Computed values

r²SCAN run on Sr2UN3 in Fddd finished: mean electron mass = 0.88 m_e
r²SCAN+U run on ZnFe₂(PO₄)₂ in #15 finished: mean electron mass = 0.78 m_e
r²SCAN+rVV10 run on Cs3KCu2P2 in Pm finished: mean electron mass = 0.41 m_e
r²SCAN+rVV10 run on Sr₂GeSe₄ in #40 finished: mean electron mass = 0.48 m_e
r²SCAN+rVV10 run on CsMnTe₂ in #12 finished: mean electron mass = 1.20 m_e
r²SCAN+U run on Mg₁₀FeO₁₁ in #2 finished: mean electron mass = 11.00 m_e
r²SCAN+rVV10 run on Rb2AgAu3I8 in C2/c finished: mean electron mass = 0.81 m_e
r²SCAN+rVV10 run on KNpCl6 in P-31c finished: mean electron mass = 8.70 m_e
r²SCAN run on Ba₃LaRhO₆ in #167 finished: mean electron mass = 2.00 m_e
r²SCAN+rVV10 run on C₄H₁₆N₁₀O₆Se in #2 finished: mean electron mass = 1.50 m_e
r²SCAN+rVV10 run on KBa₄Sb₃O in #140 finished: mean electron mass = 0.84 m_e
r²SCAN+rVV10 run on Rb₄Dy₃ScSe₈ in #166 finished: mean electron mass = 0.73 m_e